Calculated properties

r2SCAN on r2SCAN+rVV10 geometries predicts that an N atom (bonded to 2 H and C, and to Al of the surface) of intact adsorbed EtNH2 on OH-terminated amorphous Al2O3 (7.2 OH nm⁻²) (coverage 0.90 per nm²) (remark: one small patch, and a learned potential made the glass; the surface is metastable, as it has a lower form) has an atoms-in-molecules (AIM) charge on N in the ground state of -1.30 e, an atoms-in-molecules (AIM) charge on N with the core vacancy present and its charge counted of -1.27 e and a number of electrons gained by the adsorbate on core-hole formation from Bader analysis, which overestimates the charge transfer of 0.11. r2SCAN molecular dynamics predicts that one impact of a neutral 50 eV Ar atom on (0001) surface of α-quartz SiO2 with 9.7 geminal silanols per nm², after 9.7 OH/nm² have been substituted by Cl (incident along the normal, aimed at a point 0.1 Å from the highest Si atom, on a line that passes 1.31 Å from Cl 1.5 Å above the top and 0.10 Å from Si at the top, slab at 0 K, depths below the host's highest atom, negative above it) (remark: one trajectory, not a mean) has a depth of the incident particle at 0.8 fs of -4.94 angstrom, a depth of the incident particle at 5 fs of -4.29 angstrom, a depth of the incident particle at 9.2 fs of -3.65 angstrom, a depth of the incident particle at 13.4 fs of -3.01 angstrom, a depth of the incident particle at 17.8 fs of -2.40 angstrom and a depth of the incident particle at 23.7 fs of -1.73 angstrom. r2SCAN meta-GGA predicts that an In atom (bonded to 6 O; 3.09 Å from the defect) at interstitial H (charge -1; as H on metal; nearest metals In at 1.9 Å, In at 2.0 Å, Ga at 2.7 Å, In at 3.1 Å and Zn at 3.2 Å) in amorphous In-Ga-Zn oxide (In:Ga:Zn = 2:3:1) (remark: not checked against measurements; a learned potential made the glass; usually not the lowest form at this charge; includes a lasting rearrangement of the glass; without the cell's charged background, about 0.2 eV higher per unit of positive charge; with the core hole its sign may differ) has an In 1s BE shift (initial state only) vs. mean In BE of the defect-free film of -0.28 eV and an In 1s BE shift (initial state only, same atom, defective minus pristine) of -0.95 eV. HISS gives extra H atom at an interstitial site near the amorphous HfO2/amorphous Al2O3 interface (1.1 Å into the amorphous Al2O3 from interface 1, bonded to 1 O at charge +1, bonded to 1 Al + 1 Hf at charge -1) (remark: one site in one model; its depth differs with its charge; the same calculation in HSE06 missed its lab check) a Hubbard U of the defect level, U_eff, with q = 0 as the middle charge state of -3.56 eV. PW6B95-D3(BJ)//ωB97X-D3(BJ) gives the gas-phase protolysis Si(CH3)2(OCH3)2 + CH3OH → Si(CH3)(OCH3)3 + CH4 (remark: the same calculation in ωB97M-V missed its lab check on activation energies) a singlet TS enthalpy relative to isolated reactants (T = 298 K) of 160.7 kJ mol⁻¹. ωB97M-V/SMD//B3LYP-D4 with 12 explicit outer waters predicts that [Ca(C6H4O2)(OH)(H2O)4]⁻ dissolved in water (capped octahedral, singlet, ligand bound by 2 phenolic O; ligand, in any protonation state: catecholate) has a total IAO charge on the outer water molecules of -0.33 e. r2SCAN+rVV10 predicts that Ge(100)-(2×1), with one H on each dimer atom, after replacing 3.1 H per nm² by Br (1.28 nm² cell) has a total number of ruptured back bonds in the cell of 0. LDA on r2SCAN+rVV10 geometries gives a free-standing (111) film of 6 cation layers cut from polar orthorhombic (Pca21) ZrO2 (polar axis c, with 1 × (OH⁻ added on the positive face and H⁺ added on the negative face) per 46 Å² cell) (remark: not checked against measurements; sensitive to the arrangement of H) a vacuum level difference between the polar faces (positive minus negative) of 0.41 eV. r2SCAN+rVV10 predicts that the ligand transfer O* + CCl4 → O-CCl3* + Cl*, which hands Cl to a top Ti atom (originally bonded to 5 O) on bare anatase TiO2 (101) slab (1.55 nm² cell) (remark: not checked against measurements) has an adsorption energy of the unreacted molecule (negative = exothermic) of -0.60 eV and a product energy with respect to the separated reactants of -1.72 eV. rev-vdW-DF2 gives adsorbed O atom on IrSi(011) (setting b < a < c) with Si termination and a precoverage of 2.5 OH per nm² (1.57 nm² cell) a nearest-neighbour O_ads–Si_surf distance of 1.63 angstrom and a nearest-neighbour O_ads–Ir_surf distance of 2.18 angstrom. HSE06-D3(BJ)//r2SCAN+rVV10 gives the etch step SF6(g) → 2 F (each on 2 Hf) + SF4 (on 1 O), with the surface's O-Hf formed, and Hf-O parted (SF6 breaking its S-F bond) on clean (001) facet of m-HfO2 (1.06 nm² cell) (remark: not checked against measurements; the surface is metastable, as it has a lower form) an E(TS) − E(adsorbed state) of 1.51 eV, a transition-state energy relative to the separated reactants of 1.17 eV, a reverse activation energy of 4.71 eV and a largest cumulative energy rise between any state and a later one on the reaction pathway of 1.51 eV. r2SCAN meta-GGA predicts that a Ga atom (neighbours O at 1.88, 1.92, 1.96 and 1.97 Å; H at 1.68 Å; nearest metal Zn at 2.78 Å; 1.68 Å from the defect) at an O vacancy with one H 2.3 Å away (charge 0; as H on metal; the missing O was bonded to 3 Ga; the metals nearest to the vacant site are Ga at 1.8 Å, Ga at 2.0 Å, Ga at 2.2 Å, Ga at 3.1 Å and Zn at 3.4 Å) in amorphous gallium zinc oxide with an atomic Ga:Zn ratio of 5:1 (remark: a learned potential made the glass; this form is never the stable one in HSE06) has a local s spin magnetization inside the PAW sphere of -0.002 electrons, a p spin population ρp inside the atom's PAW sphere of 0.003 electrons and a local d spin magnetization in the PAW sphere of 0.006 electrons. r2SCAN+rVV10//rev-vdW-DF2 gives the reaction Ru(chd)(CO)3* → Ru(chd)(CO)2* + CO* on Al-terminated RuAl(100) precovered with 22.3 Ru per nm² (1.61 nm² cell, chd: 1,3-cyclohexadiene) (remark: the same calculation in rev-vdW-DF2 missed its lab check on clean surfaces' barriers; the barrier may be too high, as the path starts above the reactants' lowest state; may include the slab's own magnetism; the search may have missed a lower arrangement of the layer; it binds differently on the clean surface) a transition-state destabilisation relative to the clean surface, both energies referenced to the gas (positive = less stable) of -4.11 eV. HSE06 ΔSCF on r2SCAN+rVV10 geometries predicts that a Si atom (in C8H21N2Si; bonded to H and 2 N, and to N of the surface) of reacted SiH2(NEt2)2 (split into C8H21N2Si (on N and Si) and H (on Si)) on bare (0001) β-Si3N4 (coverage 0.67 per nm²) (remark: not checked against measurements; the surface is metastable, as it has a lower form; other products may be lower) has a ΔEB Si 2p3/2 relative to SiH2(NEt2)2 in the gas phase, Si with 2 H and 2 N neighbours of 1.41 eV. HSE06 on r2SCAN geometries predicts that an O atom (bonded to 1 In, 1 Ga and 1 Zn; 3.92 Å from the defect) at an O vacancy with one H 4.0 Å away (charge -1; as H on metal; the missing O was bonded to 2 In and 1 Ga; the metals nearest to the vacant site are Zn at 1.7 Å, In at 2.0 Å, In at 2.5 Å, Zn at 3.0 Å and Ga at 3.5 Å) in amorphous phase of InGaZnO4 (270 K/ps quench) (remark: such values missed their lab check; a learned potential made the glass; it may ionize in a larger cell; metals trap two of the electrons, and in HSE06 such forms are almost never as stable as charge +1) has a nuclear quadrupole coupling constant C_Q of ¹⁷O of 4.35 MHz. r2SCAN+rVV10 on r2SCAN geometries gives the recoil ejection of W from the surface of surface obtained by adding 21.2 H atoms per nm² to bare W(110) (kick along the outward normal to the W atom, which has 10 W-W and 4 W-H bonds to the surface and lies 1.21 Å below the highest atom, 0.85 nm² cell at 0 K) (remark: the same calculation in r2SCAN missed its lab check on differences between elements' cohesive energies; the free atom's calculated spin isn't the real one's) an energy cost of removing a neutral tungsten atom with all atomic positions fixed of 12.24 eV. r2SCAN on HSE06 geometries predicts that In(Ga)-Mn(Ga) in wurtzite GaN (charge 0, spin 2, about Cs symmetry, nucleus: Mn with 4 N at 1.92 to 2.03 Å, part of the defect and with the most spin) (remark: transition-metal guests' couplings missed their lab check; the orbital term is left out, and may be large) has an isotropic ⁵⁵Mn HFC a_iso of -70.6 MHz and a ⁵⁵Mn dipolar HFC constant (A∥ − A_iso)/2 of 19.6 MHz. r2SCAN meta-GGA gives Bi at the Σ3 (112)[1-10] symmetric tilt grain boundary in bcc Mo (one solute atom per 0.73 nm²) (remark: only its sign was checked against measurements) a Rice-Wang ΔW_sep per solute, no solute migration to a better surface site after cleavage (< 0 embrittling) of -3.99 eV and a change in ideal work of separation per area, solute remaining where cleavage leaves it of -0.88 J/m2. DFT (PBEsol) predicts that Au/Pd(100) (single adatom) has an adatom–surface-atom exchange energy of 0.140 eV. binary-encounter-Bethe (BEB) theory on G0W0 levels//ωB97X-D3(BJ) gives gaseous Re(OH)4 (name: tetrahydroxorhenium) (remark: not checked against measurements) an ionization rate constant Kiz for Maxwellian electrons at Te = 2 eV of 4.3e-16 m³/s, an ionization rate constant Kiz for Maxwellian electrons at Te = 3 eV of 3.1e-15 m³/s, an ionization rate constant Kiz for Maxwellian electrons at Te = 5 eV of 1.9e-14 m³/s and an ionization rate constant Kiz for Maxwellian electrons at Te = 10 eV of 9.3e-14 m³/s. LAK + Landauer transport predicts that Ti in the Σ19 (331)[1-10] symmetrical tilt grain boundary of fcc Cu (substituting for Cu, 3.59 solute atoms per nm²) (remark: the same calculation in r2SCAN missed its lab check on pure metals' clean boundaries; may not be converged) has an excess specific resistance relative to the clean boundary of 0.283 fΩ m², a specific resistance of 0.547 fΩ m², an average probability of electron reflection of 38.7 % and a specific Landauer conductance (per unit area) of 0.7082 ×10¹⁵ S/m². PBEsol ΔSCF on r2SCAN+rVV10 geometries gives a C atom (in C2H3O2; bonded to 2 O and C) of reacted acetic acid (split into C2H3O2 (on Al) and H (on O)) on AlN(0001) with H2O adsorbed on a quarter of the first-layer Al atoms and OH on all the others (coverage 1.00 per nm²) (remark: not checked against measurements; the slab has an unscreened polarization field; the surface is metastable, as it has a lower form; other products may be lower; less sure, as electrons probably drifted into a level that the hole pulls down) a C 1s binding energy shift relative to C bonded to 2 O and C in gas-phase AcOH of -1.38 eV. RPBE//r2SCAN+rVV10 predicts that a neutral Te atom on As's site in adsorbate-free GaAs(110) (1.35 nm² cell) (remark: r2SCAN+rVV10 missed its lab check; may include the trapping of the dopant's carrier) has a ΔE_seg from layer 6 to the surface layer, negative when the atom prefers the surface layer of -1.02 eV, an E(layer 2) − E(layer 6) of -0.45 eV, a segregation energy from the 6th to the 3rd atomic layer, negative if favorable of -0.36 eV and an energy of the atom in the fourth layer relative to the sixth layer of -0.19 eV. DD-r2SCAN predicts that Al on Zr's site next to Y on Zr's site in HfZrO4 in Pc (an ordered alloy, in its lowest form at each charge) (remark: not checked against measurements) has a relaxation volume of the defect with charge 0 of 5.8 Å³, a formation energy sensitivity to equibiaxial tensile strain in the (001) plane for the defect with charge 0, ∂E_form/∂ε of -61 meV/% and a dE_f/dε (uniaxial stress ∥ [100], tensile ε > 0, q = 0) of -7 meV/%.